Computed values

crystal & case & functional & remark & result \\
\hline
gas-phase reaction MnCp(CO)2(OH2) → MnCp(CO)2 + H2O & - & r2SCAN-D4//PBE0-D3(BJ) & this method missed its lab check; a ground state's spin is unsure & bond dissociation enthalpy at 298 K 70.4 kJ/mol \\
gas-phase reaction TiCp(NMe2)3 → Ti(NMe2)3 + Cp & - & CCSD(T)//PBE0-D3(BJ) & not checked against measurements & bond dissociation enthalpy at 298 K 363.8 kJ/mol \\
the gas-phase reaction ZrCl3(hmds) → ZrCl3 + hmds & hmds: bis(trimethylsilyl)amido & r2SCAN-D4//PBE0-D3(BJ) & not checked against measurements & bond dissociation enthalpy at 298 K 430.6 kJ/mol \\
gas-phase reaction Si(NHEt)(OMe)3 → Si(OMe)3 + NHEt & - & ωB97M(2)//PBE0-D3(BJ) & not checked against measurements & bond dissociation enthalpy at 298 K 459.7 kJ/mol \\
the gas-phase reaction BH2(CF3) → BH2 + CF3 & - & PBE0-D3(BJ) & not checked against measurements & bond dissociation enthalpy at 298 K 413.5 kJ/mol; reaction entropy at 298 K and 1 bar 153 J/(mol K) \\
gas-phase reaction MoH4 → MoH3 + H & - & ωB97M-V//PBE0-D3(BJ) & not checked against measurements & bond dissociation enthalpy at 298 K 243.3 kJ/mol; Gibbs energy of reaction at 298 K and 1 bar 207 kJ/mol; Gibbs energy of reaction at 500 K and 1 bar 181 kJ/mol; Gibbs energy of reaction at 700 K and 1 bar 155 kJ/mol \\
gas-phase reaction Ga(CH2tBu)Cl2 → GaCl2 + CH2tBu & - & r2SCAN-D4//PBE0-D3(BJ) & not checked against measurements & bond dissociation enthalpy at 298 K 281.8 kJ/mol \\
gas-phase reaction InF2(OH) → InF2 + OH & - & ωB97M-V//PBE0-D3(BJ) & not checked against measurements & bond dissociation enthalpy at 298 K 334.4 kJ/mol; Gibbs energy of reaction at 298 K and 1 bar 292 kJ/mol; Gibbs energy of reaction at 500 K and 1 bar 262 kJ/mol; Gibbs energy of reaction at 700 K and 1 bar 233 kJ/mol \\
gas-phase reaction BMe2(NEt2) → BMe(NEt2) + Me & - & ωB97M-V//PBE0-D3(BJ) & not checked against measurements & bond dissociation enthalpy at 298 K 437.0 kJ/mol; Gibbs energy of reaction at 298 K and 1 bar 386 kJ/mol; Gibbs energy of reaction at 500 K and 1 bar 351 kJ/mol; Gibbs energy of reaction at 700 K and 1 bar 316 kJ/mol \\
gas-phase reaction ZnCl → Zn + Cl & - & ωB97M(2)//PBE0-D3(BJ) & - & bond dissociation enthalpy at 298 K 210.1 kJ/mol \\
gas-phase reaction Mg(Me-amd)2 → Mg(Me-amd) + Me-amd & Me-amd: N,N'-dimethylacetamidinato & r2SCAN-D4//PBE0-D3(BJ) & not checked against measurements & bond dissociation enthalpy at 298 K 406.4 kJ/mol \\
gas-phase reaction CI → C + I & - & ωB97M(2)//PBE0-D3(BJ) & - & bond dissociation enthalpy at 298 K 256.8 kJ/mol \\
the gas-phase reaction LaCl2(NEtMe) → LaCl2 + NEtMe & - & PBE0-D3(BJ) & not checked against measurements & bond dissociation enthalpy at 298 K 357.0 kJ/mol; reaction entropy at 298 K and 1 bar 178 J/(mol K) \\
gas-phase reaction GaH2(hmds) → GaH2 + hmds & hmds: bis(trimethylsilyl)amido & r2SCAN-D4//PBE0-D3(BJ) & not checked against measurements & bond dissociation enthalpy at 298 K 377.8 kJ/mol \\
gas-phase reaction Sn(tBu)Cl3 → SnCl3 + tBu & - & r2SCAN-D4//PBE0-D3(BJ) & - & bond dissociation enthalpy at 298 K 223.1 kJ/mol \\
gas-phase reaction BMe2(vinyl) → BMe2 + vinyl & - & CCSD(T)//PBE0-D3(BJ) & not checked against measurements & bond dissociation enthalpy at 298 K 474.8 kJ/mol \\
gas-phase reaction GaHCl2 → GaHCl + Cl & - & r2SCAN-D4//PBE0-D3(BJ) & not checked against measurements & bond dissociation enthalpy at 298 K 418.0 kJ/mol \\
gas-phase reaction HfBr2 → HfBr + Br & - & CCSD(T)//PBE0-D3(BJ) & not checked against measurements; spin-orbit coupling is treated only roughly & bond dissociation enthalpy at 298 K 455.5 kJ/mol \\
gas-phase reaction SiF3(NEt2) → SiF2(NEt2) + F & - & CCSD(T)//PBE0-D3(BJ) & - & bond dissociation enthalpy at 298 K 683.2 kJ/mol \\
the gas-phase reaction TaCl4(OMe) → TaCl3(OMe) + Cl & - & ωB97M-V//PBE0-D3(BJ) & - & bond dissociation enthalpy at 298 K 370.6 kJ/mol; Gibbs energy of reaction at 298 K and 1 bar 327 kJ/mol; Gibbs energy of reaction at 500 K and 1 bar 297 kJ/mol; Gibbs energy of reaction at 700 K and 1 bar 268 kJ/mol \\
gas-phase reaction SiCl3(NC4H8) → SiCl3 + NC4H8 & NC4H8: pyrrolidino & CCSD(T)//PBE0-D3(BJ) & not checked against measurements & bond dissociation enthalpy at 298 K 408.8 kJ/mol \\
gas-phase reaction In(mmp)3 → In(mmp)2 + mmp & mmp: 1-methoxy-2-methyl-2-propoxo & r2SCAN-D4//PBE0-D3(BJ) & not checked against measurements & bond dissociation enthalpy at 298 K 328.7 kJ/mol \\
the gas-phase reaction FeCpI(CO)2 → FeCpI(CO) + CO & - & r2SCAN-D4//PBE0-D3(BJ) & this method missed its lab check; a ground state's spin is unsure & bond dissociation enthalpy at 298 K 161.9 kJ/mol \\
the gas-phase reaction BiCl2(NEtMe) → BiCl2 + NEtMe & - & PBE0-D3(BJ) & not checked against measurements & bond dissociation enthalpy at 298 K 178.7 kJ/mol; reaction entropy at 298 K and 1 bar 189 J/(mol K) \\
gas-phase reaction BiHMe2 → BiMe2 + H & - & PBE0-D3(BJ) & not checked against measurements & bond dissociation enthalpy at 298 K 240.3 kJ/mol; reaction entropy at 298 K and 1 bar 111 J/(mol K) \\
gas-phase reaction BCl2(OSiH3) → BCl2 + OSiH3 & - & r2SCAN-D4//PBE0-D3(BJ) & not checked against measurements & bond dissociation enthalpy at 298 K 586.5 kJ/mol \\
the gas-phase reaction InMe3(NMe3) → InMe3 + NMe3 & - & PBE0-D3(BJ) & this method missed its lab check & bond dissociation enthalpy at 298 K 75.2 kJ/mol; reaction entropy at 298 K and 1 bar 166 J/(mol K) \\
the gas-phase reaction Mo(PhEt)(CO)3 → Mo(CO)3 + PhEt & PhEt: ethylbenzene & r2SCAN-D4//PBE0-D3(BJ) & not checked against measurements & bond dissociation enthalpy at 298 K 253.2 kJ/mol \\
gas-phase reaction HfEt(OMe)3 → Hf(OMe)3 + Et & - & ωB97M(2)//PBE0-D3(BJ) & not checked against measurements & bond dissociation enthalpy at 298 K 299.7 kJ/mol \\
gas-phase reaction Pt(PMe3)4 → Pt(PMe3)3 + PMe3 & - & r2SCAN-D4//PBE0-D3(BJ) & not checked against measurements & bond dissociation enthalpy at 298 K 103.0 kJ/mol \\
gas-phase reaction CdI2 → CdI + I & - & PBE0-D3(BJ) & - & bond dissociation enthalpy at 298 K 275.7 kJ/mol; reaction entropy at 298 K and 1 bar 138 J/(mol K) \\
gas-phase reaction SnCl3(NH2) → SnCl3 + NH2 & - & CCSD(T)//PBE0-D3(BJ) & not checked against measurements & bond dissociation enthalpy at 298 K 302.2 kJ/mol \\